GGA-PBEsol run on TaScMg₂O₆ in R3 finished: lowest zone-center optical phonon frequency (negative if imaginary) = 190.4 1/cm, mean clamped-ion dielectric constant = 4.356, long-wavelength index of refraction (isotropic average) = 2.087, birefringence n∥ − n⊥ relative to the optic axis = -0.031
r²SCAN run on ordered In₀.₇₅Al₀.₂₅As₀.₅Sb₀.₅ in P3m1, +1% uniaxial strain along [0001] finished: lowest zone-center optical phonon frequency (negative if imaginary) = 29.58 1/cm
Stillinger-Weber (force field) run on Cd2Zn2Se3Te in Pm, +4.5% shear strain between [001] and [010] finished: lowest zone-center optical phonon frequency (negative if imaginary) = 70.05 1/cm
PET-OMAD-S (machine-learned potential) run on GaAlP2 in R3m, +1.5% biaxial strain in the (0001) plane finished: lowest zone-center optical phonon frequency (negative if imaginary) = 88.11 1/cm
GGA-PBEsol run on SnTa₅ in Cmmm finished: lowest zone-center optical phonon frequency (negative if imaginary) = 65.51 1/cm, λep = 0.467, mean free path of electrons at 300 K = 4.447 nm
r²SCAN run on Ra₂NaO₆Br in Fm3̄m, -0.5% biaxial strain in the (001) plane finished: lowest zone-center optical phonon frequency (negative if imaginary) = 93.67 1/cm
LDA run on AlNbTaTi in F4̄3m finished: lowest zone-center optical phonon frequency (negative if imaginary) = 138.3 1/cm
GGA-PBEsol run on WMoRuNi in Pmmm finished: lowest zone-center optical phonon frequency (negative if imaginary) = 127.8 1/cm, λep = 0.495, mean free path of electrons at 300 K = 7.254 nm
PET-OMat-S (machine-learned potential) run on Al₃CuNiLiY₃ in P6̄ finished: lowest zone-center optical phonon frequency (negative if imaginary) = 103.8 1/cm
rVV10 run on Hg₃GeO₄ in P1 finished: lowest zone-center optical phonon frequency (negative if imaginary) = 43.45 1/cm
r²SCAN run on CdSe in Fm-3m, -1% biaxial strain in the (001) plane finished: lowest zone-center optical phonon frequency (negative if imaginary) = 75.26 1/cm
PET-MAD-S 1.6 (machine-learned potential) run on ordered Zn₀.₂₅Hg₀.₇₅Se₀.₂₅Te₀.₇₅ in R3m finished: lowest zone-center optical phonon frequency (negative if imaginary) = 24.48 1/cm, orientation-averaged phonon thermal conductivity at 300 K = 0.848 W m⁻¹ K⁻¹, lattice thermal conductivity perpendicular to the c axis at 300 K = 0.853 W m⁻¹ K⁻¹, c-axis lattice thermal conductivity at 300 K = 0.838 W m⁻¹ K⁻¹, average lattice thermal conductivity of the isotopically pure crystal at 300 K = 0.849 W m⁻¹ K⁻¹